{"compound": "orthorhombic Th2CsS6", "space_group": "Immm", "method": "r²SCAN+rVV10", "energy width of the hyperbolic regime [eV]": 1.62, "CIELAB chroma C*_ab": 10, "color coordinate L*": 57, "a* value": 1, "yellowness (b*)": 10, "minimum plasma frequency over polarization directions [eV]": 0.05}
{"compound": "orthorhombic Sn2InPt3Nb2", "space_group": "Imm2", "method": "DFT (r2SCAN)", "formation enthalpy [eV/atom]": -0.46}